Ti2W7 (P-3m1) was studied in optPBE-vdW, where its theoretical band gap equals 0.00 eV. Within DD-RSH-CAM, Cl2 Hg1 O2 Pb1 Sr1 (Cm) (lattice fixed to that of BaPbHgO₂Cl₂) is found to have a theoretical band gap of 5.23 eV. Within LDA, CsNa₂Sb (cesium sodium antimonide) (R3̄m) is found to have a theoretical band gap of 0.30 eV. Within B1WC, Bi1 Fe1 O6 Sn1 Sr1 (R3) (lattice fixed to that of SrBiFeTiO₆) is found to have a theoretical band gap of 2.61 eV. Within HSE12s, Co₅Al₆ intermetallic (Immm) (uniaxial strain ∥ [100]: +0.8%) is found to have a theoretical band gap of 0.00 eV. Hg1 S5 Se1 Zn5 (P3m1) was studied in LDA, where its theoretical band gap equals 0.93 eV. Within HSE06, Pb₄CaTe₅ (lead calcium telluride) (R3̄m) is found to have a theoretical band gap of 1.41 eV. S1 Se5 W3 (Cm) was studied in HSE06+D3(BJ), where its theoretical band gap equals 1.52 eV. C₂H₂N₂S₂ (Pbca) (under 4.5 GPa pressure) was studied in HISS (remark: doubtful: the cells may differ in a second way, such as a distortion that only some of them made, so their differences needn't come from the stated change), where its theoretical band gap equals 4.03 eV. Within TASK, SnS2 (R-3m) (at 1 GPa) is found to have a theoretical band gap of 2.01 eV. In the lab, SnS2 (P-3m1) shows a band gap of 2.28 eV (single crystal, p-type, halogen-free vapor transport, 5% excess sulfur). Within ωB97X, Pb5 S2 Se4 Sn1 (C2/m) is found to have a theoretical band gap of 4.46 eV. Within r²SCAN, Ag2InAsS4 (Fmm2) (remark: doubtful: the cells may differ in a second way, such as a distortion that only some of them made, so their differences needn't come from the stated change) is found to have a theoretical band gap of 0.80 eV. Within HSE03, Se1 Te2 Zn3 (Cc) is found to have a theoretical band gap of 1.97 eV. Within HSE03, Mn₃ZnGe₂ (manganese zinc germanide) (P6/mmm) is found to have a theoretical band gap of 0.00 eV. Within r²SCAN, InCuO (indium copper oxide) (P2₁/m) (under 1.5 GPa pressure) is found to have a theoretical band gap of 0.00 eV. kesterite-type Cu₂ZnSiS₄ was studied in HSE06, where its theoretical band gap equals 3.04 eV. Experimentally, Cu2ZnSiS4 (orthorhombic, wurtzite-derived, Pmn21) has a band gap of 3.04 eV. Co₄FePtNi₁₂ intermetallic (P1̄) (uniaxial strain ∥ [100]: +1%) was studied in HSE12, where its theoretical band gap equals 0.00 eV. Within GGA-PBEsol, In₄GaP₅ (indium gallium phosphide) (I4̄) is found to have a theoretical band gap of 0.76 eV. In experiments on Ga0.2In0.8P (alloy, F-43m), the band gap is 1.54 eV (single crystal, 300 K, direct, absorption). Within r²SCAN, Al3 In1 N2 P2 (Cmm2) is found to have a theoretical band gap of 0.00 eV. PbMoO₄ (lead molybdenum oxide) (I4₁/a) (under 16 GPa pressure) was studied in DSH, where its theoretical band gap equals 2.79 eV. S3 Se1 W2 (R3m) (ε_biax = -3.6% in the (0001) plane, all other strains zero) was studied in r2SCAN+D3(BJ), where its theoretical band gap equals 0.98 eV. Within r²SCAN, K₂NaTa₃O₉ (potassium sodium tantalum oxide) (P3̄m1) ((0001) biaxial strain, ε = -2.4%) is found to have a theoretical band gap of 2.63 eV. Within TM, stibnite Sb₂S₃ (Pnma) (under +0.75% shear between [001] and [010]) is found to have a theoretical band gap of 1.33 eV. Experiment gives unstrained Sb2S3 (antimonite, Pnma) a band gap of 1.7 eV. Be2 Bi4 Ge1 Si1 (I4̄) was studied in SCAN, where its theoretical band gap equals 0.00 eV.